Calculated properties

## α-cristobalite SiO₂(101) slab terminated by 4.9 single Si–OH groups per nm² of surface, etch step (*O)3Si(CF3) + H2O(g) → (*O)2Si(CF3)(OH) + *OH (H2O breaking the Si-O back bond), periodic slab with a lateral area of 1.63 nm²
r2SCAN+rVV10 results
interatomic distance between the newly bonded Si and O atoms in the product: 1.63 angstrom
interatomic distance between the newly bonded O and H atoms in the product: 0.98 angstrom

## CHCl + H channel of gas-phase CH₂Cl dissociation
ωB97M-V//ωB97X-D3(BJ) results
remark: not checked against measurements; a ground state's spin is unsure
energy required to break the bond at T = 0 K: 4.30 eV

## gaseous Mo(NtBu)2H2, name: bis(tert-butylimido)dihydridomolybdenum
ωB97M-V//ωB97X-D3(BJ) results
Mo 4d contribution to the orbital occupied by the extra electron at the optimized anion geometry: 73 %
N 2p contribution to the orbital occupied by the extra electron at the optimized anion geometry: 15 %
H 1s contribution to the orbital occupied by the extra electron at the optimized anion geometry: 4 %
RMS orbital radius of the additional electron in the relaxed negative ion: 1.6 angstrom

## AlRh (#221), mode I cleavage on (110), interlayer spacing 2.10 Å at the cut, mixed Rh/Al termination on both faces
r²SCAN results
broken-bond density: 63.9 per nm²
constrained (uniaxial-strain) modulus M normal to the plane: 376 GPa

## gaseous BeBr2, name: beryllium dibromide
binary-encounter-Bethe (BEB) theory on Hartree-Fock orbitals with an ωB97M-V threshold results
remark: not checked against measurements
electron-impact total ionization cross section (TICS) at 12 eV: 0.247 Å²
electron-impact total ionization cross section (TICS) at 15 eV: 1.83 Å²
electron-impact total ionization cross section (TICS) at 20 eV: 4.50 Å²
electron-impact total ionization cross section (TICS) at 30 eV: 7.47 Å²
electron-impact total ionization cross section (TICS) at 50 eV: 9.42 Å²
electron-impact total ionization cross section (TICS) at 70 eV: 9.50 Å²

## bixbyite In2O3 (Ia-3), interstitial B, charge +3, no free-carrier scattering, 1e20 defects/cm³
r2SCAN + T-matrix and Boltzmann transport results
remark: this method missed its lab check on dopants that give free carriers; the defect's scattering is probably a little low
mode-averaged phonon-defect scattering rate at 0.5 THz with only the interatomic force constants (IFCs) perturbed: 0.17 ns⁻¹
mode-averaged phonon-defect scattering rate at 1 THz with only the interatomic force constants (IFCs) perturbed: 3.0 ns⁻¹
mode-averaged phonon-defect scattering rate at 1.5 THz with only the interatomic force constants (IFCs) perturbed: 18 ns⁻¹
mode-averaged phonon-defect scattering rate at 2 THz with only the interatomic force constants (IFCs) perturbed: 63 ns⁻¹
mode-averaged phonon-defect scattering rate at 3 THz with only the interatomic force constants (IFCs) perturbed: 150 ns⁻¹
mode-averaged phonon-defect scattering rate at 4 THz with only the interatomic force constants (IFCs) perturbed: 130 ns⁻¹

## RuO(EtCp) adsorbed on Ru(0001)
rev-vdW-DF2 results
remark: this method missed its lab check
ΔEf [Ru(s), CH₄(g), H₂O(g), H₂(g) reference]: 5.86 eV

## gas-phase dissociative ionization e⁻ + pyrazole → C3H3N2⁺ (SMILES C1=C[N]N=C1) + H + 2 e⁻
CCSD(T)//ωB97X-D3(BJ) results
0 K thermochemical threshold energy: 14.19 eV

## wurtzite GaN, gallium–nitrogen divacancy (VGa–VN), charge -1, spin 1/2, about C1 symmetry, nucleus: N with 3 Ga at 1.92 to 1.93 Å, with the most spin
HSE06 results
spin-up minus spin-down p occupation in the atom's PAW sphere: 0.539 electrons

## Ge-doped rocksalt Al₀.₇₅Sc₀.₂₅N with Ge on 6.25% of cation sites and charge-compensating cation vacancies on 2.08%, unstressed, disorder represented by a single Al₃₂Sc₁₂Ge₃N₄₈ quasirandom cell
r2SCAN+rVV10 results
mean Bader charge on Al atoms: 2.53 e
mean Bader charge on Sc atoms: 1.90 e
mean Bader charge on Ge atoms: 2.10 e
mean Bader charge on N atoms: -2.29 e

## gas-phase dissociative ionization e⁻ + SiMeI3 → SiMeI2 + I⁺ + 2 e⁻
CCSD(T)//ωB97X-D3(BJ) results
remark: not checked against measurements
0 K thermochemical threshold energy: 13.25 eV

## interstitial N at the 52.2° Σ75 asymmetric GB in bcc Mo with (3 4̄ 0)/(2 1̄1 10) planes, site no. 2 of 147 in order of increasing energy from a machine-learning potential, 0.67 solutes per nm²
GGA-PBEsol results
remark: not checked against measurements
segregation energy, E_seg = E(segregated) − E(most stable site in bulk Mo): -2.01 eV

## Si₄O₅N₂ on (001) silicon, O vacancy (charge 0; 4.8 Å into the amorphous Si4O5N2 from the interface; nearest its centre are Si at 1.4 Å, Si at 1.4 Å and O at 2.4 Å) in a stack
PBEsol on HSE06 geometries results
remark: atoms' shifts narrowly missed their lab check; one small model of the interface
defect-induced initial-state N 1s core-level shift for one atom 3.1 Å from the defect center: 0.02 eV
defect-induced initial-state Si 2p core-level shift for one atom 3.2 Å from the defect center: -0.04 eV
defect-induced initial-state O 1s core-level shift for one atom 3.2 Å from the defect center: 0.01 eV
defect-induced initial-state O 1s core-level shift for one atom 3.3 Å from the defect center: -0.02 eV
defect-induced initial-state Si 2p core-level shift for one atom 3.3 Å from the defect center: -0.03 eV
defect-induced initial-state O 1s core-level shift for one atom 3.5 Å from the defect center: -0.04 eV

## BN (#216), interstitial Fe atom (Feᵢ), q = +2
GGA-PBEsol results
remark: from a small supercell, whose images affect the defect strongly; rough, as an atom is too loosely held to be harmonic
force constant k of the Fe–B stretch (4 nearest B atoms): 17.7 eV/Å²
force constant k of the Fe–N stretch (3 nearest N atoms): 17.8 eV/Å²
bond-stretching force constant k between Fe and its 4th through 6th closest N atoms: 15.3 eV/Å²

## polar orthorhombic (Pca21) Hf0.5Zr0.5O2 with Gd on 6.25% of the cation sites and compensating vacancies on 1.56% of the O sites, (111) film at +1% biaxial strain, one quasi-random Hf15Zr15Gd2O63 cell, single domain, axis 1 the long one and 3 along the polarization as counted from fluorite
r2SCAN+rVV10 results
remark: not checked against measurements
second-order elastic constant C11: 342 GPa
second-order elastic constant C22: 373 GPa
second-order elastic constant C33: 369 GPa
second-order elastic constant C23: 119 GPa
second-order elastic constant C13: 101 GPa
second-order elastic constant C12: 130 GPa

## P21/c HfO₂ co-doped with 6.25% Al on the cation sublattice and 3.12% F on the anion sublattice, unstressed, disorder represented by a single Hf₃₀Al₂O₆₂F₂ quasirandom cell
HSE06 results
remark: not checked against measurements
calculated Eg (counting any defect levels): 5.8 eV